DFT results

DFT-r2SCAN gives the (001) surface of TiAu2Al5 (Pmma) (slab: large) a fluorine adsorption energy calculated with the r²SCAN functional of 0.70 eV.
Measurements on HgIn2Se4 (defect chalcopyrite, I-4) find a density of 6.3 g/cm³. r2SCAN+rVV10 gives mercury indium selenide (HgIn2Se4) (I-42m) a crystallographic density Dx of 6.26 g/cc, a ΔE vs. competing phases of -23 meV atom⁻¹ and an atomisation energy per atom of 2.98 eV atom⁻¹.
DFT-HSE06 gives ThGeO4 (I41/a) a calculated band gap with SOC of 6.07 eV and a ΔE vs. competing phases of 18 meV atom⁻¹.
r2SCAN+U predicts that Mg5Ni2O8 (Immm) has a maximum on-site magnetic moment of 1.70 μ_B, a net magnetization of 0.00 T and a FM stabilisation energy against the most favourable competing order of -4 meV per magnetic atom.
r2SCAN+U+rVV10 gives Cu1 Mo1 O6 V1 (C2/m) a net magnetic moment μ of 0.00 μ_B/atom.
In the lab, TiNb2O7 (C2/m) shows a density of 4.34 g/cm³ (monoclinic). r2SCAN+U predicts that TiNb2O7 (C2/m) has a crystallographic density Dx of 4.28 g/cc and a ΔE vs. competing phases of 22 meV atom⁻¹.
DFT-r2SCAN gives the (211) surface of LuCoGeO5 (Pbam) (no spin) a surface energy γ of 1.68 J/m2.
DD-r2SCANH with spin-orbit coupling predicts that trirutile zinc tantalate has a DD-r2SCANH minimum direct gap minus fundamental gap of 0.00 eV.
r2SCAN+rVV10 gives Cu1 I1 Mg1 S9 Zn8 (Pmc21) a V/N of 20.7 Å^3/atom.
DFT-r2SCAN predicts that CoTeSe (Pbca) (remark: with spin-orbit coupling) has a ΔE vs. competing phases of 41 meV atom⁻¹.
DFT-r2SCAN predicts that the normal spinel magnesium indium oxide (100) surface has an ionisation energy of 5.89 eV.
DFT-r2SCAN predicts that Fe14 Ga1 Mn1 (Cmmm) has a V/N of 12.0 Å^3/atom.
DFT-r2SCAN predicts that Li3ScHfO5 (Cm) has a net magnetic moment μ of 0.00 μ_B/atom.
r2SCAN+rVV10 predicts that NaCl-type tin arsenide has a net magnetic moment μ of 0.00 μ_B/atom.
DFT-r2SCAN gives the Au2 Ca5 Pb4 (111) surface (Pbam) a surface energy γ of 0.73 J/m2.
r2SCAN+rVV10 predicts that Cd1 N6 Sn3 Zn2 (P31m) has a net magnetic moment μ of 0.00 μ_B/atom.